Simulation summary

## Ca3MoN4 (Pmn21)
DFT-r2SCAN results
formation energy from the elements: -1.21 eV/atom

## Ni4SrO8 (R-3m, rhombohedral), start: r²SCAN+U
spin-polarised G0W0 from r2SCAN+U results
G0W0 quasiparticle energy of the lowest unoccupied d level measured from EC (r2SCAN+U start): 0.00 eV